First-principles data

GaZn3Cu (Cmcm), (010) facet, 17.2 Å thick film | r2SCAN meta-GGA | work function φ 4.1 eV
PdBaSbO6 (P312), neutral oxygen vacancy defect (v(O)), simulation box of 27 atoms | r2SCAN meta-GGA | average outward movement of the atoms coordinating the defect site 0.186 Å | greatest distance moved by any host atom 0.261 Å
AgPS (Pnma), (100) facet, 11.8 Å thick film | HISS (remark: doubtful: it includes the strain energy of another functional's geometry) | surface formation energy 0.2 J/m^2
GaIr4La2As3 (P-4m2), neutral lanthanum vacancy defect (v(La)), 30-site supercell, all Δμ = 0 relative to the elemental phases | HSE06 hybrid DFT (remark: doubtful: it includes the strain energy of another functional's geometry) | ΔEf 4.8 eV
Ta4Hf2C5 (C2/m), boron dopant on a carbon site (B(C)) (next to 6 Hf), on 1 of 15 sublattice sites | rev-vdW-DF2 | density of electronic states g(E) within roughly 0.4 eV on either side of the Fermi level 0.356 states/eV per atom
PtCoIr2 (R3m), (11-20) facet, 8.1 Å thick film | HSE06 hybrid DFT (remark: doubtful) | work function φ 4.7 eV
SrO2 (Cmcm) | HSE06 hybrid DFT | E_form -1.9 eV per atom; vs experiment: SrO2 (I4/mmm): formation enthalpy -633.4 kJ/mol (298 K)
ordered Ga0.5Al0.5As0.5Sb0.5 (P-4m2), neutral interstitial copper (Cu(i)), simulation box of 32 atoms | r2SCAN meta-GGA | calculated largest spacing between adjacent energy levels near the Fermi level 0.286 eV | calculated occupied-unoccupied gap 0.000 eV
Cd2ZnBeSeTe3 (Cm) | DFT (PBEsol) | electron effective mass 0.11 m_0
W3B2 (P4/mbm) | r2SCAN meta-GGA | density of electronic states g(E) within roughly 0.2 eV on either side of the Fermi level 0.382 states/eV per atom
AgLi2AsS4 (I-42m) | PET-MAD-S 1.6 (machine-learned potential) | volume 21 Å^3/atom
W3VTa2 (P4/mmm), (110) facet, 6.7 Å thick film | r2SCAN meta-GGA | surface formation energy 3.1 J/m^2